Computed values

crystal	space group	case	method	remark	effective phonon energy at charge +3, +3/+2 configuration coordinate [meV]	E(q = +2, Req of q = +3) − E(q = +2, Req of q = +2) [eV]	SHR in charge state +2, from the geometry of charge state +3	effective phonon energy at charge +2, +3/+2 configuration coordinate [meV]	PL FWHM (0 K, electron capture, initial charge +3) [eV]
monoclinic HfO2	P21/c	Br on O's site, on the O site with 3 Hf neighbours at a mean 2.08 Å, net spin 0 μB at charge +3 and 1 μB at charge +2	r2SCAN	it has rearranged away from the named sites; one charge is never the lowest (negative U); such values missed their lab check	22	2.62	130	19	0.68